| formula | symmetry | case | functional | remark | result |
|---|---|---|---|---|---|
| magnesium monoxide | - | Rh replacing Mg, spin magnetic moments of 1 and 0 μB in charge states +2 and +1, respectively | HISS | the carrier changes its orbital on the way; from an extrapolated curve; such barriers missed their lab check, and real ones can be far lower | classical capture barrier from the configuration-coordinate curves (hole capture at charge +1) 0.00 eV |
| AlHf | Cmcm | one extra Hf atom, Al-site kick-out, with the displaced Al kept in the cell | RPBE + defect scattering theory | not checked against measurements; less reliable, as a host atom has left its site; may depend on the cell's size | residual resistivity in the dilute limit (averaged over directions) 52.2 μΩ cm per at.% |
| aqueous WO2(OH)-OWO2OH + F⁻ reaction (W–O cleavage, WO3 cluster model) | - | 3 additional explicit H₂O, etchant at 1 mol L⁻¹, path starting with binding of the new group at the metal center | PBE0-D3(BJ)/SMD//B3LYP-D4 | this method missed its lab check; includes the metal's uptake of water; the metal may hold too few waters; forms with a further bridge, which can be much lower, were left out | Gibbs energy of the first transition state relative to the separated reactants (W-F forms, 25 °C) -29.7 kJ/mol; Gibbs energy of the intermediate relative to the separated reactants (with the bond whole and a new group other than water on the metal, 25 °C) -71.4 kJ/mol |
| β-Si3N4(0001) with 6.0 NH2 and 6.0 NH per nm² | - | band of the antisymmetric N-H stretch of weakly hydrogen-bonded NH2 bonded to Si (3 modes per cell) at the reacting site before the step N-H* + Ru(EtCp)(dmpd) → N-Ru(EtCp)* + Hdmpd (dmpd = 2,4-dimethylpentadienyl), 1.5 nm² cell | r²SCAN+rVV10 | not checked against measurements | infrared intensity (per cell, field normal to the surface) 11 km/mol |
| interstitial H in amorphous In2O3 (in cells of 150 atoms) | - | charge state q = +1, hydroxyl with r(O–In) = 2.18, 2.36, 2.38 Å and r(H···O) = 1.55 Å to the next O | r²SCAN | a learned potential made the glass; this method's wavenumbers just missed their lab check | harmonic O-H stretch wavenumber 2928 cm-1; O-H bond length 1.002 Å; Bader charge of H 0.61 e |
| amorphous gallium zinc oxide with an atomic Ga:Zn ratio of 5:1 | - | O atom (bonded to 2 Ga and 1 Zn at 1.80 to 1.98 Å), quenched structure 5, no defects | r²SCAN with semicore states | such values missed their lab check; a learned potential made the glass | quadrupole coupling C_Q of ¹⁷O -5.33 MHz |
| antipolar orthorhombic (Pbca) HfO2 with S on 6.25% of the anion sites | - | stress-free, Hf32O60S4 cell | LDA | not checked against measurements | energy relative to the polar Pca21 phase -32.4 meV per formula unit |
| F/a-Al2O3 at 7.2 F atoms nm⁻² | - | F atom (bonded to C; F-C 1.35 Å) of intact adsorbed hexafluorobutadiene, coverage = 0.90/nm2 | r²SCAN on r²SCAN+rVV10 geometries | one small patch, and a learned potential made the glass; the surface is metastable, as it has a lower form | Bader charge of F (ground state) -0.64 e; Bader charge of F (with the core hole, counting its charge) 0.07 e; adsorbate's gain of Bader electrons with the core hole (which overstates the charge transfer) 0.05 |
| amorphous indium zinc oxide with an atomic In:Zn ratio of 2:1 | - | O atom (bonded to 3 In and 1 Zn; 2.69 Å from the defect) at an O vacancy holding one H (charge +1; as H on metal; the missing O was bonded to 2 In and 2 Zn; nearest metals Zn at 1.8 Å, Zn at 2.0 Å, In at 2.1 Å, In at 3.0 Å and In at 3.7 Å) | HSE06 on r²SCAN geometries | such values missed their lab check; a learned potential made the glass; includes a lasting rearrangement of the glass | quadrupole coupling C_Q of ¹⁷O -1.82 MHz |
| SiH(CH3)3* → Si(CH3)3* + H* on Ir(111) with 2.5 Me-amd per nm² | - | 1.61 nm² cell, Me-amd: N,N'-dimethylacetamidinate | RPBE//rev-vdW-DF2 | the path may rise further; only an estimate, as no saddle converged; the reactant is unbound in this method, so this means little | activation barrier from the adsorbed reactant 0.02 eV |
| hafnium zirconate | Pc | vacancy–La defect pair (v_{O}–La_{Hf}), polar orthorhombic phase, Hf and Zr in alternate (001) planes, charge 0, spin 1/2, on the O site with 2 Hf and 1 Zr at a mean 2.11 Å, about C1 symmetry, nucleus: O with 2 Hf at 2.08 to 2.33 Å and 2 Zr at 2.17 to 2.23 Å, 2.23 Å from the atom with the most spin | DD-PBE0 on HSE06 geometries | - | isotropic ¹⁷O hyperfine coupling a -13.9 MHz; axial ¹⁷O hyperfine coupling b (A∥ = a + 2b) -4.85 MHz; net spin on the atom (in its Voronoi cell) 0.078 electrons |
| w-Zn0.67Mg0.33O with 4.17% Si and 4.17% compensating vacancies on the cation sublattice | - | fully relaxed, single Zn28Mg16Si2O48 SQS | r²SCAN | the same calculation in r2SCAN+rVV10 missed its lab check | optical permittivity perpendicular to c 3.48; optical permittivity along c 3.54 |
| AlInP2 | P-4m2 | As replacing In, chemical potentials referenced to the elemental phases | r²SCAN with HSE06 band edges | not checked against measurements | formation energy with Fermi level in mid gap 2.33 eV; most stable charge with Fermi level in mid gap 0.00 e |
| hafnon (hafnium(IV) silicate) | - | Y–Y defect pair (Y_{Hf}–Y_{Hf}), lowest formation energy configuration for each q | HSE06 | not checked against measurements | relaxation volume (charge 0) 18.7 Å³ |
| reactant complex of the gas-phase ligand exchange Al(CH3)F2 + Al(CH3)3 → Al(CH3)2F + Al(CH3)2F | - | spin multiplicity 1 | PW6B95-D3(BJ)//ωB97X-D3(BJ) | not checked against measurements | enthalpy at 298 K relative to the separated reactants -92.5 kJ/mol |
| N vacancy with added 2 H near the interface of pseudomorphic Al0.25Ga0.75N on GaN(0001) | - | interface 1 (Al0.25Ga0.75N on Ga-polar GaN(0001)), 1.6 Å into the GaN | r²SCAN | one site in one model; one charge is only metastable; its depth differs with its charge; the same calculation in HSE06 missed its lab check | transition level above valence band of GaN (+2/+1) -0.78 eV |
| clean a-InGaZnO4 | - | band of the rock of CH3 bonded to two Zn (mixed with the motion of the slab's own bonds; the lower in wavenumber of 2 such; one mode per cell) at the reacting site after the step AlMe2* → AlMe* + Me* (earlier: AlMe3 monomer dissociates at its bond to Me), cell area 1.2 nm² | r²SCAN+rVV10 | such values missed their lab check in r2SCAN+rVV10; one small patch, and a learned potential made the glass; the product may have lower forms | harmonic wavenumber 587 cm-1 |
| interstitial H near the interface of SiO2 on relaxed Si0.5Ge0.5(001) | - | 8.6 Å from interface 1 inside Si0.5Ge0.5, charge-dependent bonding: 2 Si at +1, 1 Si at -1 | r²SCAN | one site in one model; a metastable level in HSE06; the same calculation in HSE06 missed its lab check | transition level above valence band of Si0.5Ge0.5 (+1/0) 0.39 eV |
| silicon dangling-bond site (two N and one O back-bonds) occupied by Sb, near the interface of a Si4O5N2 layer on Si(001) | - | in the amorphous Si4O5N2, 4.1 Å away from interface 1 | HSE06 | one site in one model; one charge is only metastable; includes a wider rearrangement of the stack; this method missed its lab check | transition level above valence band of Si (0/-1) 1.49 eV |
| CoSi | P213 | free-standing 1.1 nm thick (100) film, 20 atomic layers, both faces Co/Si-terminated and cut 0.87 Å above the next Co/Si layer, with 5.2 Cl atoms/nm² adsorbed in an ordered layer on the top face | RPBE on rescaled r²SCAN geometries | this method missed its lab check on elements' work functions | work function (mean of the top and bottom faces) 4.88 eV |
| HMe-amd adsorbed on Al-terminated Ni2Al3(10-11) | - | HMe-amd: N,N'-dimethylacetamidine | rev-vdW-DF2 | this method missed its lab check on binding energies | harmonic free energy of adsorption at 10 Pa (200 °C) -1.02 eV; harmonic free energy of adsorption at 10 Pa (300 °C) -0.70 eV; harmonic free energy of adsorption at 10 Pa (400 °C) -0.37 eV |
| amorphous In-Ga-Zn-O (In:Ga:Zn = 1:4:1) | - | O atom (bonded to 1 In, 1 Ga and 1 Zn; 3.86 Å from the defect) at interstitial H (charge -1; as a hydroxyl; nearest metals Ga at 2.5 Å, In at 2.7 Å, In at 2.8 Å, In at 3.2 Å and Ga at 3.2 Å) | LAK on r²SCAN geometries | such values missed their lab check; a learned potential made the glass; metals trap two of the electrons, and in HSE06 such forms are almost never as stable as charge +1 | quadrupole coupling C_Q of ¹⁷O 4.72 MHz |
| N_O with added H near the a-HfO2/a-In2O3 interface | - | in the amorphous In2O3, 0.6 Å away from interface 1 | r²SCAN | one site in one model; shallow levels aren't counted; the passivant doesn't stay bonded at the defect; includes a wider rearrangement of the stack; a more oxidized form may be more stable; its depth differs with its charge | stable charge across the gap of amorphous In2O3 6 e |
| rutile tin(IV) oxide | - | Zn–N defect pair (Zn_{Sn}–N_{O}), charge 0, spin 1/2, about C1 symmetry, nucleus: Sn with 6 O at 2.00 to 2.09 Å, 4.67 Å from the atom with the most spin | PBEsol on HSE06 geometries | - | net spin on the atom (in its Voronoi cell) 0.000 electrons |
| bare Co(0001) | - | ordered monolayer of the thiol C11H22S (R-SH → RS* + ½ H2, R = undec-10-enyl) | optB88-vdW on rev-vdW-DF2 geometries | not checked against measurements; a small difference, which magnifies errors | reaction energy per added molecule (on going from 3.81 to 4.76 per nm², negative if favourable) -2.9 eV; reaction energy per added molecule (on going from 4.76 to 5.44 per nm², negative if favourable) -2.8 eV |
| amorphous indium zinc oxide with an atomic In:Zn ratio of 1:3 | - | Zn atom (bonded to 3 O and 1 H; to 3 O without the defect; 1.66 Å from the defect) at interstitial H (charge -1; as H on metal; nearest metals Zn at 1.6 Å, Zn at 1.7 Å, Zn at 2.0 Å, Zn at 2.6 Å and Zn at 3.4 Å) | HSE06 on r²SCAN geometries | such values missed their lab check; a learned potential made the glass; usually not the lowest form at this charge | quadrupole coupling C_Q of ⁶⁷Zn 13.1 MHz |
| shorted thin-film capacitor of wurtzite-structured Al0.86Sc0.14N(0001) with N-terminated TaN(111) as top and bottom electrodes | - | film thickness 8 cation planes, less abundant cation ordered in zigzag chains, rock-salt-structured TaN strained in-plane to match the film, atomically sharp interfaces, single-domain state | r²SCAN+rVV10 | not checked against measurements; an electrode reconstructed | out-of-plane polarization in the film's middle as a share of the bulk's 99 % |
| cubic yttrium(III) oxide | Ia-3 | Ge replacing Y, charge 0, spin 1/2, on the Y site with 6 O at a mean 2.28 Å, about C3 symmetry, nucleus: Y with 6 O at 2.27 to 2.32 Å, 5.45 Å from the atom with the most spin, mean of 3 alike | r²SCAN on HSE06 geometries | this charge is never the stable one | net spin on the atom (in its Voronoi cell) 0.000 electrons |
| single interstitial Bi atom in a-W2C | - | atom relaxed after insertion at the largest voids, unweighted mean over sites | PBEsol on r²SCAN geometries | the same calculation in r2SCAN missed its lab check; a learned potential made the glass; other atoms move most in some hops; single hops understate the barrier to diffusion | barrier of the easiest single hop 2.01 eV |
| magnesium and molybdenum co-doped o-HfO2 (Pbcn), dopant contents 6.25% Mg and 6.25% Mo of cation sites | - | fully relaxed, single Hf28Mg2Mo2O64 SQS | GGA-PBEsol | not checked against measurements | energy relative to the polar Pca21 phase 36.7 meV per formula unit |
| amorphous SiO2 with 4.1 × 10¹⁴ OH groups/cm² | - | reaction O-SiH2Me* + H2O → O-SiHMe(OH)* + H2 (co-reactant's ligand exchange; following O-H* + SiH3Me → O-SiH2Me* + H2; the grafted Si is bonded to one O of the surface), 1.45 nm² supercell | transition-state theory on RPBE//r²SCAN+rVV10 | r2SCAN+rVV10 missed its lab check on barriers; one patch of a glass that a learned potential made | log10 of the rate of crossing the barrier in s⁻¹ (from the gas at 1 Torr, per free site, 100 °C) -14.8; log10 of the rate of crossing the barrier in s⁻¹ (from the gas at 1 Torr, per free site, 200 °C) -11.7; log10 of the rate of crossing the barrier in s⁻¹ (from the gas at 1 Torr, per free site, 300 °C) -9.6; log10 of the rate of crossing the barrier in s⁻¹ (from the gas at 1 Torr, per free site, 400 °C) -8.2; log10 of the rate constant of crossing the barrier in s⁻¹ (from the adsorbed state, 100 °C) -6.8; log10 of the rate constant of crossing the barrier in s⁻¹ (from the adsorbed state, 200 °C) -3.1 |
| rock salt ZnO with Na on 4.17% of the cation sites and Y on 4.17% of the cation sites | - | stress-free, one quasi-random Zn44Na2Y2O48 cell | r²SCAN+rVV10 | - | mean Bader charge of Zn 1.33 e; mean Bader charge of Y 2.17 e; mean Bader charge of Na 0.85 e; mean Bader charge of O -1.34 e |